First-principles data

At the PBEsol+DMFT at 600 K level, Nb3ZrLaCa3O12 (space group Pc) (double counting: following, bands: pbesol, kelvin: 600) shows a magnetic-ion contribution to the states at the poorer edge of the DMFT gap (0 if there is no gap or a wide band sets it) of 0.00 %.
At the r2SCAN+rVV10 level, MgCu2As2 (space group P-3m1) shows a formation energy from the elements of -0.19 eV/atom.
According to HSE06, Ruddlesden-Popper Sr2TiO4 (space group I4/mmm) has a theoretical minimum vertical gap between the valence and conduction bands of 3.71 eV.
At the r²SCAN level, the (100) surface of CrH2 (space group I4/mmm) shows a vacuum work function of 4.01 eV.
At the r2SCAN+rVV10 level, GaSiSb (space group I41md) shows a density of 4.77 g/cc, an energy relative to the most stable decomposition products of 134 meV/atom and an atomisation energy per atom of 3.55 eV/atom.
According to r²SCAN, W4ScB (space group Cmcm) has a formation energy from the elements of -0.08 eV/atom.
According to HSE06 with spin-orbit coupling, Sn3InSb (space group C2/m) has an E_inv (HSE06, negative for inverted bands) of -0.57 eV.
According to r²SCAN, Mo2TaC2 (space group P21/c) has a density of 11.04 g/cc, an energy relative to the most stable decomposition products of 28 meV/atom, an atomisation energy per atom of 7.22 eV/atom and a DOS at EF of 0.44 per eV per atom.
At the r2SCAN+rVV10 level, Bi2Ni4S (space group P63/mmc) shows a formation energy from the elements of 0.02 eV/atom.
According to r²SCAN, the (01-15) surface of LaGaAl (space group P3m1) has an E_surf of 1.01 J/m2.
According to r²SCAN, the (012) surface of Hf2Si (space group Fddd) has an E_surf of 2.29 J/m2.
At the r2SCAN+rVV10 level, the (301) surface of Bi2Se2S (space group Pnma) shows an E_surf of 0.33 J/m2.